the reaction Ta((CH3)3CN)(N(CH3)2)3(NH)* + H* → Ta((CH3)3CN)(N(CH3)2)2(NH)* + HN(CH3)2* on N-terminated ε-TaN(10-11) by harmonic transition-state theory on r2SCAN+rVV10//rev-vdW-DF2 (remark: the same calculation in rev-vdW-DF2 missed its lab check on barriers; a much lower path may exist) => log10 of the forward rate constant in site⁻¹ s⁻¹ at 200 °C and unit coverages -14.8, log10 of the forward rate constant in site⁻¹ s⁻¹ at 300 °C and unit coverages -9.8, log10 of the forward rate constant in site⁻¹ s⁻¹ at 400 °C and unit coverages -6.3, log10(k_rev/s⁻¹) at 300 °C, per site at unit coverages -14.9
hydroxylated (101) surface of α-cristobalite SiO2, 4.9 OH nm⁻², all single silanols, reaction O-AlMeCl* + H2O + H2O → O-AlCl(OH)* + CH4 + H2O (co-reactant's ligand exchange; following O-H* + AlMe2Cl → O-AlMeCl* + CH4; the grafted Al is bonded to one O and one OH of the surface), cell cross-section 1.63 nm² parallel to the surface by rev-vdW-DF2//r2SCAN+rVV10 (remark: not checked against measurements) => co-adsorption energy of both molecules before reaction, negative if bound -1.60 eV, reaction energy from separated reactants to separated products -0.69 eV, ΔE_rxn from the separated reactants to the separated products, at the most favourable site found -1.50 eV, reaction energy from separated reactants to adsorbed products, before desorption -2.30 eV, total desorption energy for the two gaseous byproducts 1.61 eV